Formula, Symmetry, Case, expt., Method, Result
HfYGe2N5, Pnma, -, -, DFT (r2SCAN), volume 14 Å³ per atom
MnHf10Sb5, I422, -, -, DFT (r2SCAN), gain of a spin spiral over the lowest collinear order 0.0 meV per magnetic atom; angle from collinear of the spiral's nearest spins that turn 0.00 °; twist of the spin spiral 0 ° per nm
CuC, P-3m1, -, "CuC (face-centered tetragonal, CaC2-like): density = 4.62 g/cm³ (pycnometry)", r²SCAN+rVV10, density 7.39 g/cm³; energy above competing phases 70 meV/atom; cohesive energy 5.85 eV/atom; states at Fermi level 0.16 per eV per atom
W4Si, I4/m, (210) surface plane, -, DFT (r2SCAN), surface energy 3.0 J/m²
InAg2SbO6, Pnma, -, -, r²SCAN+rVV10, magnetic moment 0.0 μB per atom
CoW2MgP4, P3m1, -, -, r²SCAN+rVV10, magnetic moment 0.0 μB per atom
Ba2GeS4, Pnma, -, -, hybrid DFT (HSE06), calculated least direct gap 3.38 eV
FeCsSe2, C2/c, -, -, r²SCAN+rVV10, density 4.66 g/cm³; energy above competing phases 58 meV/atom; cohesive energy 3.69 eV/atom
inverse Heusler RhFe2Ge, -, -, -, DFT (r2SCAN), magnetic moment 1.4 μB per atom
Cu3Mo, P-1, -, -, DFT (r2SCAN), density 9.41 g/cm³; energy above competing phases 48 meV/atom; cohesive energy 4.28 eV/atom; states at Fermi level 0.37 per eV per atom
PtSiSb2, P31, -, -, r²SCAN+rVV10, magnetic moment 0.0 μB per atom
ZnNiSb2S5, Pbcm, -, -, r²SCAN+rVV10, calculated band gap 0.2 eV
CoCuB2O5, P-1, -, -, r²SCAN+U, density 4.23 g/cm³; energy above competing phases 78 meV/atom
GaIrMn4, Amm2, -, -, DFT (r2SCAN), bulk modulus 117 GPa
V2CuSe4, Fd-3m, "double counting: fixed, bands: r2scan, kelvin: 600", -, "r²SCAN+DMFT at 600 K with a fixed double counting, paramagnetic", paramagnet's gap by DMFT 0.0 eV; paramagnet's largest lasting local moment along one axis by DMFT 1.58 μB; largest instantaneous local moment along one axis by DMFT 2.21 μB
Ni2TeS2, P-1, -, -, r²SCAN+rVV10, volume 17 Å³ per atom
ordered Sn0.75Ge0.25S, R3, -, -, r²SCAN+rVV10, magnetic moment 0.0 μB per atom
CsTiF5, Pnma, -, -, G₀W₀@r²SCAN, "calculated excess of the least direct gap over the band gap by G0W0, before the exciton 0.00 eV"
MoWB, P4/mbm, -, -, DFT (r2SCAN), volume 12 Å³ per atom
GaIrAg2, P4mm, -, -, DFT (r2SCAN), magnetic moment 0.0 μB per atom
Ir2Sb3O8, Cc, no spin, -, r²SCAN+rVV10, formation energy -1.2 eV per atom
In3C, P-3m1, -, -, DFT (r2SCAN), formation energy 0.4 eV per atom
TiCu3P2, P-3m1, -, -, r²SCAN+rVV10, formation energy -0.3 eV per atom
Al2Ga2AuCu, P4mm, (100) surface plane, -, DFT (r2SCAN), work function 4.4 eV